* an SnS-type monolayer of GeS, at +4% biaxial strain, relaxed from a polar start: PBEsol (remark: not checked against measurements) σ_armchair (2D, tension positive) 1.52 N/m, zigzag component of the 2D stress (tension taken as positive) 2.57 N/m